Calculated properties

[hybrid DFT (HSE06)] O vacancy near the monoclinic-HfO2(001)/amorphous-SiO2 interface, 3.4 Å into the amorphous SiO2 from interface 1, at a site bonded to 2 Si (remark: one site in one model; one charge is only metastable; this method missed its lab check; includes rebonding): vertical level above the valence band of monoclinic HfO2, charge -1 to 0 = 3.94 eV, ionic relaxation energy in charge state 0 after a vertical transition from charge state -1 = 1.98 eV, mass-weighted atomic displacement on charge capture or emission, ΔQ (0/-1) = 7.7 amu^½ Å